First-principles data

O4 Sn1 Ti1 (I-4m2) was studied in r2SCAN, where its energy spacing of the two uppermost valence bands equals 0.29 eV.

Within r2SCAN, Cu2In2SeS3 (C2) is found to have an energy spacing of the two uppermost valence bands of 0.01 eV.

ordered Cs0.5Rb1.5HgPb (Pm) was studied in r2SCAN, where its energy spacing of the two uppermost valence bands equals 0.33 eV.

Within r2SCAN+rVV10, KNbS3 (P21/m) is found to have an energy spacing of the two uppermost valence bands of 0.25 eV.

Mg1 S3 Zr1 (P2_1/m) was studied in r2SCAN, where its energy spacing of the two uppermost valence bands equals 0.04 eV.

Fr2HgPo2 (C2/m) was studied in r2SCAN+rVV10, where its energy spacing of the two uppermost valence bands equals 0.20 eV.

danburite (CaSi2B2O8) was studied in r2SCAN, where its energy spacing of the two uppermost valence bands equals 0.00 eV.

chalcopyrite CuGaTe2 was studied in r2SCAN+rVV10, where its energy spacing of the two uppermost valence bands equals 0.00 eV.

Within r2SCAN+rVV10, Ag8 Si1 Te6 (Pmn2_1) is found to have an energy spacing of the two uppermost valence bands of 0.00 eV.

Bi1 Mg1 O5 Ta1 (P2_1/c) was studied in r2SCAN, where its energy spacing of the two uppermost valence bands equals 0.00 eV.

Within r2SCAN+rVV10, PtSeS (P3m1) is found to have an energy spacing of the two uppermost valence bands of 1.07 eV.

K1 Ni1 P1 S4 (P4_2/mnm) was studied in r2SCAN+rVV10, where its energy spacing of the two uppermost valence bands equals 0.00 eV.

α-Mg3Bi2 (P-3m1) was studied in r2SCAN+rVV10, where its energy spacing of the two uppermost valence bands equals 0.22 eV.

Ag1 Ba1 La1 S3 (Pnma) was studied in r2SCAN+rVV10, where its energy spacing of the two uppermost valence bands equals 0.08 eV.

Within r2SCAN, GeO2 (Fddd) is found to have an energy spacing of the two uppermost valence bands of 0.00 eV.

Br10 Ni1 Y6 (P-1) was studied in r2SCAN+rVV10, where its energy spacing of the two uppermost valence bands equals 0.11 eV.